Calculated properties

formula	space group	system	theory	average volume per atom [A^3/atom]
TiCoSi	Pnma	[100] axis strained uniaxially by -1%	PBEsol	12.6
CoCu2Sb8	P-1	-	r2SCAN	24.6
In4AlP4Sb	Imm2	-1.5% (001) biaxial strain	PET-MAD-S 1.6 (machine-learned potential)	25.8
Ag2Zn5Al	Pbam	+2% biaxial strain in the (010) plane	PBEsol	15.2
Zr2CrWTa4C8	P-1	+1.5% biaxial strain in the (001) plane	HSE06	11.4
Ca2Cd3Cu2	C2/m	-	PBEsol	21.0
W2RuNi	P4/mmm	-	PET-OMat-S (machine-learned potential)	14.2
MoCo2NiSi5	Cm	-	MACE-MPA-0 (machine-learned potential)	13.7